Simulation summary

Formula	Space group	Case	Theory	Remark	Franck–Condon relaxation energy in charge state +1 after a vertical transition from charge state 0 [eV]	Electron–phonon coupling strength (Huang–Rhys factor) in charge state +1, from the geometry of charge state 0	Effective phonon energy at charge +1, +1/0 configuration coordinate [meV]	Franck–Condon relaxation energy in charge state 0 after a vertical transition from charge state +1 [eV]	Electron–phonon coupling strength (Huang–Rhys factor) in charge state 0, from the geometry of charge state +1	Effective phonon energy at charge 0, +1/0 configuration coordinate [meV]
4H-SiC	P63mc	S on C's site next to interstitial C, on the hexagonal site of C, net spin 1 μB at charge +1 and 0 μB at charge 0, in a metastable form at charge +1	HSE06 hybrid DFT	it has rearranged away from the named sites; such values missed their lab check	0.41	7.6	46	0.45	8.0	49